DFT results

Task: estimate the DFT (r2SCAN) result for Hf₅Ge₃ (P6₃/mcm).
Answer: modulus of rigidity (G) 83 GPa and E 208 GPa

Task: estimate the DFT (r2SCAN) result for LuMoO4 (P-1).
Answer: high-frequency dielectric constant ε∞ (r2SCAN) 5.47

Task: estimate the r²SCAN+rVV10 result for Sr₆Bi₃O (Cmc2₁).
Answer: ΔEf -1.36 eV atom⁻¹

Q: What does r²SCAN+rVV10 give for a (110) slab of CaAg₂O₄ (I4₁/a)?
A: The γ_surf is 1.57 J/m².